{"formula": "NaUSe4", "sg": "R-3m", "xc": "MS-PBEl", "remark": "doubtful: this method may have relaxed the cell to another structure than the given one", "formation energy [eV per atom]": -0.64}
{"formula": "TiNb2Ru4Al", "sg": "R-3m", "xc": "WC", "remark": "doubtful: it includes the strain energy of another functional's geometry", "formation energy [eV per atom]": -0.56}
{"formula": "Fe2SrBa3Se9", "sg": "No. 156", "case": "at 3 GPa", "xc": "DFT (r2SCAN)", "remark": "not the ground state", "lattice constant a [Å]": 6.716, "lattice constant c [Å]": 10.60, "density [g/cm³]": 5.303, "mean distance to the nearest neighbour [Å]": 2.640, "shortest distance from Ba to its first shell of neighbours [Å]": 3.284, "longest distance from Ba to its first shell of neighbours [Å]": 3.634}
{"formula": "Zr2La2SiO9", "sg": "No. 12", "xc": "DFT (r2SCAN)", "computed smallest direct gap [eV]": 4.344}
{"formula": "TeAsCl", "sg": "No. 156", "xc": "rev-vdW-DF2", "computed smallest direct gap [eV]": 1.032}
{"formula": "SnC9Si2", "sg": "No. 115", "xc": "DFT (r2SCAN)", "volume [Å³ per atom]": 8.7}
{"formula": "ScTi2As", "sg": "Cmcm", "xc": "DFT (PBEsol)", "volume [Å³ per atom]": 17.4}
{"formula": "MnIn3Ca2S8", "sg": "No. 166", "xc": "DFT (PBEsol)", "density of states within about 0.4 eV of the Fermi level [states/eV per atom]": 0.182, "spin polarisation near the Fermi level [%]": 64.09, "largest spin moment on one atom [μB]": 3.551}